Computed values

Within r²SCAN, Co<sub>2</sub>V<sub>2</sub>O<sub>7</sub> (C2/c, #15) is found to have a hole effective mass m<sub>h</sub>* harmonically averaged over directions of 3.000 m₀ and a maximum site-projected spin moment of 2.527 μB. Y<sub>5</sub>Ti<sub>3</sub>N<sub>8</sub> (R-3m, #166) was studied in PBEsol, where its formation energy equals -1.76 eV/atom.